DFT results

tetragonal CaZrV2O8 (space group I-4m2) was studied in hybrid DFT (HSE06), where its V/N equals 12.5 Å³ per atom.

Within r2SCAN+U, monoclinic Ba3SrY8Cu4O20 (space group Pm) is found to have a V/N of 13.6 Å³ per atom.